RaInO6I in P312 by HSEsol => calculated bandgap energy 3.84 eV
TaMo2Si2C5 in P3m1, no. 156 by HSE => calculated bandgap energy 0.00 eV